Relaxed structures from a DFT study of As on Ga's site at the Ga core of the 30° Shockley partial in GaP (F-43m)

They can include metastable forms and reference structures, such as a clean host or a free molecule. Learned potentials proposed many of the starting structures, and made any amorphous part.

The defect in the dipole's cell (AsGa287P288, charge +1, net moment 1 μB), relaxed in r2SCAN:
576
Lattice="20.6184 -18.908 0.9328 19.5518 18.908 -0.8187 0 0 15.4207" pbc="T T T"
P 12.015 9.048 -0.344
Ga 27.618 9.827 -0.274
P 16.531 5.897 -0.174
Ga 25.43 6.677 -0.193
P 18.738 9.034 -0.158
P 25.408 9.032 -0.199
Ga 14.261 9.823 -0.226
Ga 20.964 9.817 -0.151
P 14.288 12.19 -0.204
P 21.063 2.742 -0.062
Ga 16.594 3.54 -0.109
Ga 23.275 3.534 -0.087
P 23.216 5.89 -0.141
Ga 18.761 6.676 -0.142
P 20.969 12.176 -0.121
Ga 16.531 12.968 -0.132
Ga 23.189 12.96 -0.146
P 16.597 15.33 -0.053
P 23.214 15.319 -0.077
Ga 18.84 16.133 -0.025
P 12.471 -0.444 0.14
Ga 14.625 0.396 0.054
Ga 21.174 0.384 0.05
Ga 25.829 -2.748 0.232
Ga 12.494 -2.81 0.277
P 28.174 -6.661 0.39
Ga 10.316 -6.062 0.45
P 30.44 -3.424 0.394
Ga 30.412 -5.826 0.484
P 10.347 -3.747 0.455
P 8.07 -6.741 0.571
Ga 5.866 -2.79 0.686
Ga 32.732 -2.714 0.793
P 5.911 -0.413 0.821
Ga 3.764 0.425 0.923
P 33.031 -0.38 1.125
P 39.656 -0.407 1.052
Ga 37.456 0.397 1.102
P 4.062 2.774 1.15
Ga 6.331 3.544 1.216
P 6.386 5.907 1.318
Ga 33.181 3.553 1.429
P 33.184 5.912 1.473
Ga 8.64 6.663 1.5
P 9.216 -0.604 1.614
P 10.985 2.696 1.624
Ga 28.75 6.728 1.615
P 28.742 9.071 1.633
Ga 10.895 9.859 1.558
P 30.907 2.876 1.666
Ga 13.212 3.531 1.733
P 13.16 5.893 1.658
P 26.55 5.909 1.73
Ga 15.399 6.678 1.739
P 15.385 9.04 1.715
Ga 24.296 9.814 1.737
P 17.719 2.746 1.843
P 24.391 2.749 1.847
Ga 26.589 3.554 1.786
P 19.88 5.889 1.794
Ga 22.101 6.673 1.787
P 22.077 9.031 1.773
Ga 17.621 9.82 1.767
P 17.639 12.182 1.798
P 24.294 12.17 1.764
Ga 19.869 12.969 1.817
Ga 24.522 0.393 1.947
Ga 19.941 3.531 1.853
P 19.922 15.33 1.895
Ga 22.149 16.131 1.879
P 15.648 -0.402 2.034
P 22.316 -0.405 1.979
P 28.825 -0.34 1.953
Ga 11.306 0.373 1.994
Ga 17.857 0.391 1.994
P 18.019 -16.143 2.109
Ga 20.244 -15.342 2.081
P 20.231 -3.547 2.11
Ga 15.776 -2.76 2.134
Ga 22.454 -2.763 2.114
P 20.301 -12.981 2.16
Ga 15.857 -12.203 2.215
Ga 22.533 -12.193 2.172
P 15.861 -9.843 2.242
P 22.555 -9.83 2.201
Ga 18.084 -9.053 2.2
Ga 24.792 -9.046 2.246
P 18.064 -6.693 2.187
P 24.787 -6.678 2.223
Ga 20.288 -5.907 2.172
P 13.572 -3.565 2.221
P 26.987 -3.508 2.207
Ga 13.612 -5.924 2.262
Ga 27.025 -5.885 2.292
Ga 9.192 -2.892 2.307
Ga 29.233 -2.708 2.261
As 30.893 0.624 2.297
P 29.28 -9.862 2.393
Ga 11.418 -9.079 2.369
P 11.405 -6.73 2.397
P 31.535 -6.664 2.442
Ga 6.957 -5.962 2.511
Ga 33.788 -5.915 2.647
P 6.976 -3.61 2.56
Ga 7.218 0.391 2.628
P 33.842 -3.549 2.723
Ga 36.109 -2.781 2.813
P 2.74 -0.408 2.856
Ga 0.544 0.404 2.91
P 36.346 -0.421 3.014
Ga 34.164 0.372 3.087
P 7.501 2.71 3.131
P 34.26 2.751 3.325
Ga 32.097 6.715 3.421
Ga 9.78 3.445 3.477
P 9.774 5.836 3.459
P 29.851 6.028 3.549
P 12.015 9.045 3.512
Ga 29.83 3.714 3.599
Ga 12.012 6.664 3.561
Ga 14.258 9.826 3.63
Ga 27.629 9.833 3.578
P 14.348 2.741 3.703
P 27.685 2.779 3.725
P 16.526 5.889 3.682
P 23.222 5.893 3.714
Ga 18.758 6.672 3.715
Ga 25.435 6.689 3.664
P 18.74 9.033 3.697
P 25.413 9.043 3.655
Ga 20.967 9.819 3.705
P 14.281 12.195 3.654
P 20.981 12.181 3.733
Ga 16.524 12.969 3.727
Ga 23.205 12.97 3.708
P 21.066 2.744 3.791
Ga 16.584 3.529 3.751
Ga 23.275 3.536 3.771
P 16.58 15.331 3.81
P 23.26 15.334 3.775
Ga 18.82 16.129 3.834
P 18.998 -0.404 3.913
P 25.563 -0.408 3.929
Ga 14.473 0.391 3.933
Ga 21.202 0.388 3.897
Ga 27.727 0.414 3.895
P 21.338 -16.137 4.004
Ga 23.576 -15.339 4.018
Ga 19.112 -2.761 4.028
P 12.231 -0.42 4.038
Ga 16.922 -15.345 4.055
P 16.963 -12.985 4.128
P 23.643 -12.978 4.103
Ga 19.188 -12.194 4.094
P 19.199 -9.833 4.125
Ga 21.428 -9.049 4.125
P 21.411 -6.689 4.109
Ga 16.952 -5.91 4.115
Ga 23.642 -5.91 4.135
P 16.9 -3.552 4.057
P 23.584 -3.55 4.065
Ga 12.441 -2.774 4.136
Ga 25.811 -2.758 4.105
Ga 25.885 -12.199 4.168
P 25.916 -9.831 4.187
Ga 14.759 -9.056 4.181
P 14.737 -6.702 4.173
P 28.171 -6.665 4.246
P 12.545 -9.852 4.263
Ga 28.16 -9.047 4.293
Ga 10.261 -5.905 4.313
Ga 30.413 -5.847 4.336
P 10.223 -3.514 4.325
P 30.439 -3.449 4.254
P 8.062 -6.722 4.425
Ga 5.939 -2.79 4.534
P 6.192 -0.423 4.63
Ga 32.727 -2.745 4.653
Ga 3.947 0.397 4.745
P 39.586 -0.409 4.922
Ga 30.954 0.657 4.907
P 33.017 -0.399 5.012
Ga 37.389 0.4 4.986
P 4.093 2.76 4.996
Ga 6.35 3.532 5.057
P 6.396 5.899 5.161
Ga 33.203 3.621 5.274
P 33.209 5.962 5.331
Ga 8.644 6.662 5.348
P 30.986 2.912 5.448
Ga 10.894 9.859 5.413
P 10.943 2.672 5.504
P 13.149 5.876 5.518
Ga 28.742 6.745 5.504
P 28.739 9.084 5.498
Ga 13.192 3.507 5.598
Ga 26.571 3.565 5.644
P 19.882 5.888 5.648
P 26.543 5.918 5.591
Ga 15.391 6.668 5.594
Ga 22.103 6.672 5.641
P 15.382 9.032 5.567
P 22.076 9.028 5.628
Ga 17.62 9.815 5.621
Ga 24.295 9.81 5.594
P 17.641 12.177 5.648
P 24.29 12.164 5.624
P 17.724 2.746 5.695
P 24.377 2.75 5.711
Ga 19.944 3.531 5.708
Ga 19.872 12.968 5.667
P 19.929 15.33 5.738
Ga 22.156 16.136 5.718
P 15.669 -0.407 5.831
P 29.012 -0.355 5.755
Ga 17.872 0.391 5.816
Ga 24.472 0.393 5.845
Ga 20.231 -15.34 5.94
P 22.281 -0.408 5.856
P 18.002 -16.141 5.972
P 20.293 -12.98 6.016
Ga 22.525 -12.189 6.029
P 18.065 -6.686 6.047
Ga 20.288 -5.905 6.031
P 13.576 -3.57 6.043
P 20.227 -3.547 5.971
Ga 15.779 -2.764 5.973
Ga 22.447 -2.764 5.975
Ga 11.177 0.364 6.044
Ga 15.874 -12.177 6.072
P 15.869 -9.824 6.102
P 22.55 -9.828 6.056
Ga 18.091 -9.043 6.059
Ga 24.788 -9.048 6.104
P 24.783 -6.682 6.078
Ga 13.617 -5.928 6.101
Ga 27.022 -5.891 6.149
P 26.988 -3.521 6.061
Ga 29.227 -2.705 6.108
P 29.281 -9.864 6.245
Ga 11.419 -9.081 6.192
P 11.408 -6.734 6.188
P 31.531 -6.665 6.301
Ga 6.952 -5.973 6.378
Ga 9.161 -2.89 6.374
Ga 33.783 -5.909 6.507
P 6.953 -3.626 6.453
P 33.827 -3.54 6.598
P 2.771 -0.401 6.644
Ga 36.092 -2.768 6.678
Ga 0.568 0.404 6.713
Ga 7.089 0.409 6.681
P 36.253 -0.401 6.895
Ga 34.044 0.428 7.013
P 7.464 2.738 7.008
P 9.16 -0.598 7.06
P 34.237 2.788 7.187
Ga 9.758 3.465 7.346
P 9.766 5.848 7.316
Ga 32.089 6.731 7.281
Ga 29.872 3.609 7.42
P 29.869 5.96 7.395
Ga 12.009 6.667 7.417
P 12.015 9.046 7.366
Ga 27.618 9.831 7.44
P 16.531 5.896 7.536
Ga 25.429 6.682 7.527
P 25.407 9.035 7.515
Ga 14.26 9.824 7.482
P 14.287 12.191 7.503
P 14.371 2.741 7.557
P 27.695 2.78 7.557
Ga 16.595 3.539 7.602
Ga 23.271 3.535 7.634
P 23.215 5.891 7.573
Ga 18.762 6.675 7.569
P 18.739 9.033 7.552
Ga 20.966 9.816 7.56
P 20.971 12.175 7.589
Ga 16.531 12.97 7.576
Ga 23.191 12.959 7.564
P 23.216 15.318 7.632
P 25.646 -0.395 7.747
Ga 27.846 0.431 7.663
P 21.06 2.742 7.652
P 16.596 15.332 7.652
Ga 18.838 16.134 7.681
P 21.345 -16.138 7.848
P 18.957 -0.402 7.78
Ga 14.627 0.396 7.765
Ga 21.167 0.385 7.769
Ga 16.91 -15.341 7.918
Ga 23.584 -15.342 7.86
P 23.645 -12.982 7.949
P 16.883 -3.545 7.915
P 23.592 -3.545 7.919
Ga 19.099 -2.758 7.886
P 12.473 -0.444 7.851
P 16.963 -12.98 7.986
Ga 19.187 -12.193 7.953
Ga 25.89 -12.21 8.016
P 19.202 -9.832 7.981
P 25.917 -9.839 8.04
Ga 14.749 -9.048 8.039
Ga 21.43 -9.048 7.982
P 14.723 -6.691 8.032
P 21.415 -6.687 7.964
Ga 16.942 -5.904 7.973
Ga 23.645 -5.906 7.99
Ga 12.495 -2.81 7.987
Ga 25.819 -2.75 7.953
P 12.527 -9.824 8.122
Ga 28.159 -9.053 8.148
P 28.167 -6.672 8.102
P 30.426 -3.452 8.108
Ga 10.317 -6.062 8.16
Ga 30.407 -5.843 8.194
P 10.348 -3.747 8.165
P 8.07 -6.738 8.282
Ga 5.868 -2.791 8.395
Ga 32.699 -2.703 8.524
P 5.915 -0.414 8.528
Ga 3.77 0.425 8.629
P 39.641 -0.405 8.752
Ga 37.436 0.397 8.803
P 32.864 -0.353 8.908
P 4.064 2.774 8.86
Ga 6.332 3.543 8.926
P 6.386 5.906 9.028
Ga 33.166 3.609 9.149
P 33.202 5.954 9.185
Ga 8.64 6.662 9.21
P 9.217 -0.605 9.325
P 10.985 2.697 9.335
P 30.955 2.885 9.332
Ga 28.753 6.734 9.334
P 28.743 9.076 9.347
Ga 10.894 9.859 9.27
Ga 13.212 3.531 9.444
P 13.16 5.893 9.369
P 26.554 5.906 9.442
Ga 15.399 6.677 9.448
P 15.385 9.039 9.423
Ga 26.602 3.547 9.504
P 19.88 5.889 9.506
Ga 22.101 6.674 9.5
P 22.077 9.032 9.485
Ga 17.621 9.82 9.476
Ga 24.297 9.816 9.451
P 17.639 12.181 9.505
P 24.295 12.171 9.475
Ga 19.87 12.969 9.525
P 28.886 -0.391 9.609
P 17.718 2.746 9.555
P 24.398 2.749 9.561
Ga 19.939 3.532 9.567
P 19.924 15.33 9.6
Ga 22.151 16.131 9.586
P 15.648 -0.401 9.747
P 22.316 -0.404 9.694
Ga 11.307 0.373 9.704
Ga 17.857 0.392 9.709
Ga 24.523 0.391 9.667
P 18.014 -16.143 9.819
Ga 20.239 -15.343 9.79
P 20.231 -3.545 9.821
Ga 15.777 -2.759 9.845
Ga 22.453 -2.761 9.827
P 20.298 -12.983 9.87
Ga 15.867 -12.179 9.928
Ga 22.53 -12.197 9.882
P 22.55 -9.835 9.912
Ga 18.09 -9.044 9.912
P 18.067 -6.686 9.897
P 24.777 -6.69 9.933
Ga 20.29 -5.903 9.884
P 13.573 -3.563 9.933
P 26.971 -3.537 9.916
Ga 30.943 0.623 9.947
P 15.869 -9.825 9.953
Ga 24.786 -9.054 9.957
Ga 13.613 -5.922 9.973
Ga 27.013 -5.9 10.003
Ga 9.193 -2.893 10.017
Ga 29.202 -2.714 9.958
P 29.28 -9.864 10.103
Ga 11.419 -9.075 10.082
P 11.405 -6.727 10.109
P 31.534 -6.666 10.154
Ga 6.958 -5.962 10.224
P 6.977 -3.611 10.271
Ga 7.219 0.39 10.338
Ga 33.789 -5.915 10.353
P 33.846 -3.552 10.428
Ga 36.112 -2.778 10.521
P 2.746 -0.408 10.558
Ga 0.552 0.405 10.604
P 36.348 -0.418 10.715
Ga 34.157 0.364 10.799
P 7.501 2.71 10.842
P 34.254 2.753 11.025
Ga 32.098 6.723 11.134
Ga 9.78 3.445 11.188
P 9.774 5.837 11.17
P 12.014 9.046 11.224
Ga 29.883 3.695 11.27
P 29.86 6.016 11.258
Ga 12.012 6.665 11.272
Ga 14.259 9.825 11.339
Ga 27.632 9.83 11.295
P 14.347 2.742 11.414
P 27.725 2.76 11.418
P 16.525 5.89 11.393
P 23.225 5.893 11.425
Ga 18.756 6.674 11.425
Ga 25.439 6.688 11.373
P 18.739 9.034 11.407
P 25.415 9.042 11.367
Ga 20.966 9.82 11.415
P 14.283 12.192 11.359
P 20.98 12.182 11.443
Ga 16.526 12.967 11.434
Ga 23.204 12.971 11.419
P 21.069 2.744 11.503
Ga 16.583 3.53 11.462
Ga 23.279 3.534 11.48
P 16.587 15.328 11.514
P 23.259 15.336 11.486
Ga 18.826 16.129 11.539
P 19.003 -0.402 11.627
P 25.607 -0.405 11.627
Ga 14.472 0.391 11.644
Ga 21.208 0.388 11.613
Ga 27.8 0.379 11.552
P 21.339 -16.137 11.71
Ga 23.577 -15.339 11.726
Ga 19.114 -2.759 11.74
P 12.23 -0.42 11.75
Ga 16.911 -15.345 11.764
P 16.965 -12.982 11.837
P 23.643 -12.978 11.813
Ga 19.188 -12.193 11.806
P 19.2 -9.832 11.836
Ga 21.429 -9.048 11.836
P 21.411 -6.688 11.82
Ga 16.954 -5.907 11.827
Ga 23.642 -5.909 11.845
P 16.901 -3.549 11.769
P 23.587 -3.549 11.776
Ga 12.441 -2.774 11.848
Ga 25.815 -2.757 11.81
Ga 25.886 -12.199 11.878
P 25.917 -9.831 11.898
Ga 14.761 -9.051 11.893
P 14.739 -6.698 11.885
P 12.547 -9.846 11.977
Ga 28.161 -9.046 12.004
P 28.173 -6.666 11.955
Ga 10.262 -5.905 12.026
Ga 30.414 -5.833 12.044
P 10.223 -3.514 12.037
P 30.445 -3.442 11.953
P 8.063 -6.724 12.139
Ga 5.938 -2.79 12.245
P 6.191 -0.422 12.34
Ga 32.743 -2.739 12.359
Ga 31.027 0.615 12.43
Ga 3.945 0.398 12.454
P 39.614 -0.411 12.617
P 33.084 -0.419 12.743
Ga 37.427 0.4 12.669
P 4.093 2.761 12.705
Ga 6.35 3.533 12.767
P 6.396 5.9 12.872
Ga 33.196 3.609 12.978
P 33.212 5.954 13.039
P 31 2.857 13.14
Ga 8.645 6.664 13.059
Ga 10.894 9.866 13.125
P 10.942 2.672 13.215
P 13.149 5.877 13.229
Ga 28.755 6.724 13.212
P 28.744 9.068 13.213
Ga 13.191 3.507 13.309
Ga 26.59 3.554 13.32
P 26.55 5.91 13.296
Ga 15.391 6.669 13.304
Ga 22.103 6.672 13.349
P 15.382 9.034 13.278
P 22.075 9.029 13.339
Ga 17.619 9.816 13.331
Ga 24.295 9.81 13.304
P 24.289 12.165 13.335
P 17.724 2.747 13.405
P 24.391 2.748 13.414
Ga 19.945 3.532 13.417
P 19.882 5.889 13.358
P 17.64 12.178 13.359
Ga 19.871 12.969 13.378
P 19.928 15.331 13.449
Ga 22.155 16.137 13.429
P 15.669 -0.407 13.542
P 29.079 -0.339 13.451
Ga 17.872 0.391 13.526
Ga 24.508 0.39 13.54
Ga 20.233 -15.339 13.647
P 22.306 -0.405 13.566
P 18.008 -16.14 13.674
P 20.295 -12.979 13.726
Ga 22.527 -12.188 13.739
Ga 20.29 -5.904 13.742
P 20.231 -3.545 13.682
Ga 15.779 -2.765 13.684
Ga 22.453 -2.762 13.684
Ga 15.874 -12.179 13.781
P 15.871 -9.825 13.813
P 22.552 -9.827 13.767
Ga 18.092 -9.043 13.769
Ga 24.789 -9.045 13.813
P 18.067 -6.686 13.758
P 24.787 -6.68 13.787
Ga 13.617 -5.928 13.813
P 13.575 -3.57 13.754
P 26.999 -3.517 13.766
Ga 29.236 -2.679 13.802
Ga 11.175 0.364 13.754
Ga 11.419 -9.084 13.905
P 11.408 -6.736 13.901
Ga 27.026 -5.886 13.855
P 29.282 -9.861 13.956
P 31.532 -6.657 14.012
Ga 6.951 -5.973 14.089
Ga 9.159 -2.89 14.085
Ga 33.789 -5.916 14.215
P 6.951 -3.626 14.164
P 33.846 -3.554 14.297
Ga 36.109 -2.772 14.384
P 2.772 -0.4 14.355
Ga 0.57 0.405 14.424
Ga 7.086 0.409 14.392
P 36.349 -0.413 14.587
Ga 34.164 0.403 14.666
P 7.463 2.738 14.719
P 9.157 -0.598 14.771
P 34.254 2.767 14.88
P 9.766 5.849 15.027
Ga 32.092 6.717 14.985
Ga 9.757 3.465 15.057
Ga 29.874 3.565 15.077
P 29.88 5.926 15.115
Ga 12.009 6.668 15.127
Ga 27.877 0.45 15.315
P 14.371 2.741 15.267
P 27.688 2.788 15.261
P 18.962 -0.402 15.487
P 25.679 -0.392 15.462
P 21.346 -16.137 15.558
Ga 16.917 -15.343 15.625
Ga 23.585 -15.341 15.57
P 16.883 -3.547 15.626
P 23.6 -3.54 15.629
Ga 19.099 -2.759 15.595
P 16.965 -12.983 15.694
P 23.647 -12.98 15.659
Ga 19.189 -12.192 15.664
Ga 25.892 -12.206 15.727
P 19.204 -9.832 15.692
Ga 14.748 -9.054 15.749
Ga 21.432 -9.046 15.693
P 14.723 -6.696 15.743
P 21.418 -6.685 15.675
Ga 16.941 -5.906 15.683
Ga 23.65 -5.902 15.699
P 12.526 -9.836 15.834
P 25.92 -9.835 15.751
Ga 28.162 -9.046 15.859
